Computed values

| formula | space group | case | theory | remark | result |
|---|---|---|---|---|---|
| lone indium atom on a free-standing one-layer 1H-MoTe2 membrane with one vacant Te column (two Te atoms missing) | - | - | r²SCAN+rVV10 | not checked against measurements; the top is a crossing of two electronic states; assumes that the spin changes freely; leaving the opening costs more; at its deepest site the atom has taken the place of one Mo, which it pushed off | Eb for penetration through the sheet, from the most stable site 1.16 eV |
| hydrogen interstitial defect in amorphous In-W-Zn oxide of metal composition In:W:Zn = 3:1:2 | - | realization no. 1 of the 155-atom cell | HSE06 + transition-state theory with r²SCAN prefactors | a learned potential made the glass; the activation energy is too high, to judge by measurements on In-Ga-Zn oxides | log10 D (cm²/s) at 100 °C, EF at the CBM, with trapping in charge state -1 -15.5; log10 D (cm²/s) at 200 °C, EF at the CBM, with trapping in charge state -1 -12.6; log10 D (cm²/s) at 300 °C, EF at the CBM, with trapping in charge state -1 -10.8; log10 D (cm²/s) at 400 °C, EF at the CBM, with trapping in charge state -1 -9.5 |
| Pt(CH2)(CH3)2Cp adsorbed on Pt(111) | - | - | rev-vdW-DF2 | an adsorbate's ring lies on the surface, and has nearly left its metal; some starts fell apart, so it may be short-lived | sum of net atomic Bader charges over the adsorbate 0.22 e; ΔΦ_ads at an area of 1.29 nm² per adsorbate -1.22 eV; highest harmonic vibrational frequency of the adsorbate 3092 1/cm |
| amorphous Ga-Zn oxide (Ga:Zn = 1:1) | - | Ga atom (with a share of the trapped electrons; neighbours O at 1.85, 1.87 and 2.02 Å; nearest metal Ga at 2.55 Å; 1.7 Å from the defect) at an O vacancy (charge 0; the missing O was bonded to 2 Ga and 1 Zn; nearest metals Ga at 1.5 Å, Ga at 1.7 Å, Ga at 3.5 Å, Ga at 3.6 Å and Zn at 3.6 Å) | LAK on r²SCAN geometries | such values missed their lab check; a learned potential made the glass; includes a lasting rearrangement of the glass | C_Q(⁷¹Ga) 20.6 MHz; quadrupolar asymmetry 0.57 |
| beta-Ga2O3 | C2/m | Al on Ga's site next to Be on Ga's site, charge 0, spin 1/2, on the Ga site with 4 O at a mean 1.84 Å and the Ga site with 6 O at a mean 2.00 Å, about C1 symmetry, nucleus: Ga with 6 O at 1.92 to 2.08 Å, 2.08 Å from the atom with the most spin, the lower in isotropic coupling's size of 2 such | r²SCAN on HSE06 geometries | - | ⁶⁹Ga quadrupole coupling constant 18.4 MHz; local spin population from Voronoi analysis -0.007 electrons |
| a-InGaZnO (In:Ga:Zn = 1:2:1) | - | O atom (bonded to 1 In, 1 Ga and 1 Zn; 3.63 Å from the defect) at an O vacancy with one H 3.9 Å away (charge -1; as H on metal; the missing O was bonded to 1 In and 2 Ga; the metals nearest to the vacant site are In at 1.4 Å, Ga at 1.7 Å, Zn at 2.2 Å, Ga at 2.8 Å and Zn at 3.6 Å) | HSE06 on r²SCAN geometries | such values missed their lab check; a learned potential made the glass; metals trap two of the electrons, and in HSE06 such forms are almost never as stable as charge +1 | ¹⁷O quadrupolar coupling constant C_Q 5.35 MHz |
| amorphous In-Zn oxide (In:Zn = 1:2) | - | O atom (bonded to 2 In and 2 Zn; 2.52 Å from the defect) at an O vacancy holding one H (charge +1; as H on metal; the missing O was bonded to 1 In and 3 Zn; nearest metals Zn at 1.9 Å, Zn at 2.0 Å, In at 2.3 Å, Zn at 2.6 Å and Zn at 3.4 Å) | LAK on r²SCAN geometries | such values missed their lab check; a learned potential made the glass | ¹⁷O quadrupolar coupling constant C_Q 1.95 MHz |
| initially bare hexagonal La2O3(0001), after adsorbing 11.6 HCl per nm² | - | removal of one surface atom as H2O(g), 1.20 nm² cell | rev-vdW-DF2//r²SCAN+rVV10 | not checked against measurements; a rebuilt layer, which a real surface needn't reach; an upper bound | lowest removal energy found among the sites, with any ligands supplied by the surface 1.15 eV |
| GeSe2 in the amorphous state | - | reaction Se-Se + H2S → Se-SH + H-Se of one molecule with one Se-Se bond, one bond chosen as typical (2.35 Å), attacked Se coordinated by 1 Se and 1 Ge, leaving Se by 1 Se and 1 Ge, angle to the bond 94° | r²SCAN+rVV10 | not checked against measurements; a learned potential made the glass | energy of the molecular precursor state relative to the gas-phase molecule plus the empty glass -0.34 eV |
| monoclinic ZrO2 | P21/c, no. 14 | Mg-on-Zr substitution, net magnetization 1 μB (q = +1), 0 μB (q = 0) | DD-r²SCAN | the same atoms are lower as another defect; such barriers missed their lab check, and real ones can be far lower | classical barrier for electron capture at charge state +1 (configuration-coordinate diagram) 1.92 eV |
| amorphous oxide of In and Zn in the atomic ratio 5:1 | - | O atom (bonded to 3 In and 1 Zn; 3.01 Å from the defect) at an O vacancy holding two H (charge 0; as two H on metals; the missing O was bonded to 2 In and 1 Zn; nearest metals Zn at 2.0 Å, In at 2.2 Å, In at 2.5 Å, Zn at 2.7 Å and In at 3.5 Å) | LAK on r²SCAN geometries | such values missed their lab check; a learned potential made the glass; includes a lasting rearrangement of the glass | ¹⁷O quadrupolar coupling constant C_Q 3.55 MHz |
| OsAl | Pm-3m, no. 221 | Fe diffusing by the vacancy mechanism, substitutional on the Os site, paired with V_Os | r2SCAN | - | Bader charge on Fe at the saddle point -0.34 e; magnetic moment of Fe at the transition state 2.45 Bohr magnetons; relaxation volume at the saddle point 1.1 Å3; minimum Fe-Al distance at the transition state 2.49 Å; minimum Fe-Os distance at the transition state 2.80 Å |